DFT results

Compound; System; Theory; Remark; ⟨ICOHP⟩ of S–Ti bonds, added S bound to 2 Ti [eV]; Average S–Ti ICOBI of added S atoms coordinated to 2 Ti
initially adsorbate-free anatase TiO2(001) with 10.9 O per nm² swapped for S; surface unit cell of 1.28 nm²; r2SCAN+rVV10; "a rebuilt layer, which a real surface needn't reach; from a provisional projection; the starting surface has a lower form"; -4.42; 1.03